Calculated properties

Hg24Zn7NbSe32 (I-42m) by r2SCAN+rVV10 → volume 27.4 Å³/atom
HgGa4Sb4Te (I-4) by r2SCAN+rVV10 → volume 29.7 Å³/atom
TlAg7B24O40 (P1) by r2SCANh → volume 9.4 Å³/atom
Cu2CdIn2Se5 (Cm) by r2SCAN+rVV10 → volume 25.0 Å³/atom